YAG (YAG) [#230], substitutional Pb impurity at the Y site | r2SCAN | Bader charge of the Pb atom (defect charge +1): 2.14 e | Bader charge of the Pb atom (defect charge -1): 1.37 e
β-phase PbF2(111), top Pb atom (originally bonded to 7 F) carrying 1 NMe2 (the surface has 1 F fewer), cell area 1.35 nm² | r2SCAN+rVV10 | Bader charge of the Pb atom: 1.45 e | total Bader charge of the ligands: -0.56 e | outward displacement of the Pb atom: 0.16 Å | length of the Pb atom's shortest bond to the surface: 2.30 Å | number of the Pb atom's remaining bonds to the surface: 3
zinc blende aluminum phosphide [#216], substitutional Pb impurity at the Al site | r2SCAN | Bader charge of the Pb atom (defect charge +1): 0.75 e
Dy2O3 [Ia-3], Pb on Dy's site, on the 8a site with 6 O neighbours at a mean 2.28 Å | r2SCAN | Bader charge of the Pb atom (defect charge +1): 2.08 e | Bader charge of the Pb atom (defect charge -1): 1.32 e | Bader charge of the Pb atom (defect charge -2): 0.80 e